Compound & Symmetry & Method & Remark & Hole effective mass (harmonic mean over directions) [m0] \\
\hline
alpha-NiMoO4 & C2/m & HSE06 hybrid DFT & doubtful & 1.559 \\